Calculated properties

At the RPBE on r2SCAN+rVV10 geometries level, (111)-oriented polar orthorhombic ZrO2 (space group Pca2_1) between short-circuited (0001)-oriented ruthenium electrodes (6 cation planes thick, hcp Ru strained to fit the film, abrupt single-domain model, polarization counted from cubic fluorite, with 1/2 O removed and 1/2 F added for each outermost cation at its top interface) (remark: not checked against measurements) shows an average electron barrier of the two contacts, poled up minus poled down of 0.03 eV and an energy difference between polarization states (up minus down) of -0.09 J/m². According to DFT-PBEsol, the band of the umbrella of CH3 bonded to C (mixed with the bend of CH bonded to two C and Ru; C-C stretch of CH bonded to two C and Ru; one mode per cell) at the reacting site after the step O-H* + Ru(EtCp)(dmpd) → O-Ru(EtCp)* + Hdmpd (dmpd = 2,4-dimethylpentadienyl) on hydroxylated monoclinic HfO2(-111), with 2.3 terminal OH and 2.3 bridging OH per nm² (1.3 nm² cell) (remark: not checked against measurements; the product may have lower forms) has an IR intensity per cell with the field normal to the surface of 0.8 km/mol. At the r2SCAN + T-matrix level, a substitutional iridium dopant (Ir_Si) in Si (neutral, 1 unpaired electron) (remark: not checked against measurements; leaves out scattering by the defect's spin or reorientation; rough, as its electronic state depends on the k-points) shows a lowest phonon scattering resonance frequency (sharp or broad) from phase-shift analysis of 1.9 THz. According to r2SCAN-D4/SMD//B3LYP-D4 with no outer waters, the aqueous conversion of [WO2(C3H3O4)2(OH)]⁻ (distorted octahedral, singlet, ligand bound by 3 carboxyl O, protonated at carboxyl O ×2) to [WO2(C3H2O4)(C3H3O4)]⁻ (octahedral, singlet, ligand bound by 4 carboxyl O, protonated at carboxyl O) (balanced by liquid water; ligand, in any protonation state: malonate) (remark: not checked against measurements) has a standard Gibbs free energy change at 25 °C of 2.0 kJ mol⁻¹. According to binary-encounter-Bethe (BEB) theory on G0W0 levels//ωB97X-D3(BJ), gaseous SiH(SiH3)2 (name: hydridobis(silyl)silicon) (remark: not checked against measurements) has a σ_ion (total, electron impact, 10 eV) of 0.311 Å², a σ_ion (total, electron impact, 12 eV) of 0.993 Å², a σ_ion (total, electron impact, 15 eV) of 3.22 Å², a σ_ion (total, electron impact, 20 eV) of 6.95 Å², a σ_ion (total, electron impact, 30 eV) of 11.5 Å² and a σ_ion (total, electron impact, 50 eV) of 13.9 Å². According to HISS, interstitial H near the interface of amorphous Al2O3 on amorphous Si3N4 (2.3 Å into the amorphous Si3N4 from interface 2, bonded to 1 N at charge +1, bonded to 1 Al + 1 Si at charge -1, Fermi level at the VBM of amorphous Si3N4, against H2 molecules) (remark: one site in one model; not checked against measurements) has an E_f (q = +1) of -2.43 eV. According to DFT-r2SCAN, monoclinic P21/c Hf0.25Zr0.75O2 with 3.12% cation-site Mg doping and 1.56% of O sites vacant for charge compensation (stress-free, one quasi-random Zr24Hf7MgO63 cell) has an average low-frequency dielectric constant at constant strain of 19.2, a smallest eigenvalue of the static εr tensor at zero strain change of 16.0, an intermediate principal static dielectric constant at constant strain of 20.1 and a highest principal static k value at fixed strain of 21.6. According to RPBE on r2SCAN geometries, Be on W's site in amorphous W50Si20N30 (mean over sites) (remark: not checked against measurements; a learned potential made the glass; some hops differ from the host atom's; only 1 site gave a value; sites were chosen for an easy hop of the host's atom) has an Eb(solute–V_W), neighbouring pair, positive for attraction of 0.10 eV and an Ea(vacancy hop) − Ea(W self-hop), from barrier difference minus vacancy binding of -1.62 eV. At the HSE06 ΔSCF on r2SCAN geometries level, a hydroxyl's O at interstitial H (charge +1) in amorphous Ga-Zn mixed oxide with a molar Ga-to-Zn ratio of 2:1 (remark: a learned potential made the glass; some sites include a lasting rearrangement of the glass) shows a 1-standard-deviation spread of the O 1s XPS chemical shift over 32 sites of 0.46 eV. At the DFT-r2SCAN level, an In atom (with a share of the trapped electrons; neighbours O at 2.05, 2.18, 2.19, 2.24 and 2.26 Å; nearest metal Ga at 2.80 Å; 2.08 Å from the defect) at an O vacancy (charge 0; the missing O was bonded to 3 In and 1 Ga; nearest metals Ga at 1.6 Å, In at 2.1 Å, In at 2.6 Å, In at 2.6 Å and Ga at 3.6 Å) in amorphous In-Ga mixed oxide with a molar In-to-Ga ratio of 1:1 (remark: not checked against measurements; a learned potential made the glass; with the core hole its sign may differ) shows an In 1s BE shift (initial state only) vs. mean In BE of the defect-free film of 0.04 eV and a defect-induced initial-state shift in the In 1s binding energy of the same atom of 0.28 eV. According to HISS, interstitial Rh in zinc-blende GaAs (F-43m) (net spin 2 μB at charge +1 and 1 μB at charge 0) (remark: this method missed its lab check) has a charge-state transition level (+/0) referenced to the VBM of 1.01 eV and a donor ionization energy (+/0) of 0.71 eV. At the r2SCAN+rVV10//rev-vdW-DF2 level, the reaction Rh(EtCp)(cod)* + H* → Rh(cod)* + EtCpH* on Rh(111) precovered with 10.2 H per nm² (1.57 nm² cell, EtCpH: 1-ethylcyclopentadiene, cod: 1,5-cyclooctadiene) (remark: the same calculation in rev-vdW-DF2 missed its lab check on clean surfaces' barriers; the barrier may be too high, as the path starts above the reactants' lowest state; the path may rise further; a lower path may have been missed; only an estimate, as no saddle converged; the slab's lower magnetic state isn't used) shows an ETS − EIS, with the reactants adsorbed separately as the initial state of 1.12 eV. At the r2SCAN on r2SCAN+rVV10 geometries level, a Cl atom (in Cl3Ga; bonded to Ga; accepting an H bond from O; one of 6 alike) of reacted Ga2Cl6 (split into 2 × Cl3Ga (on O)) on hydroxylated α-Al2O3 (0001) facet with bridge-bonded OH at a surface concentration of 15.3/nm² (coverage 0.73 per nm²) (remark: other products may be lower) shows a ground-state q_Bader(Cl) of -0.58 e, a Bader charge on core-ionised Cl, counting the hole's positive charge of 0.11 e, a Bader electrons gained by the adsorbate upon core-hole creation (overestimates the charge transfer) of 0.14 and an initial-state Cl 2p3/2 CLS range over like atoms (max − min) of 0.25 eV. According to HSE06-D3(BJ)//r2SCAN+rVV10, the reaction NH3 → NH2* + H* (dissociative adsorption) on bare wurtzite ZnO(10-10) (1.34 nm² cell) (remark: not checked against measurements) has a binding energy of the reactant to the surface (negative if bound) of -1.41 eV, a reaction energy relative to the separated reactants of -0.65 eV and a reaction energy from separated reactants to product at the most stable site found of -1.19 eV. At the DFT-HSE06 level, monolayer 1T-ZrSe2 (free-standing) containing CH_Se (remark: depends on the cell's size; not checked against measurements) shows a formation energy when neutral (from graphite, H2 gas and solid Se) of 3.30 eV. According to rev-vdW-DF2, the reaction Ru(acac)2(CO)2(g) + 25/3 O3(g) → Ru(s) + 12 CO2(g) + 7 H2O(g) (acac: acetylacetonate) (remark: this method missed its lab check, putting depositions too far uphill) has an electronic energy of reaction of -62.18 eV, a Gibbs free energy change at 200 °C for gaseous reactants and products each at 1 bar of -68.28 eV, a Gibbs free energy change at 300 °C for gaseous reactants and products each at 1 bar of -69.59 eV and a Gibbs free energy change at 400 °C for gaseous reactants and products each at 1 bar of -70.88 eV.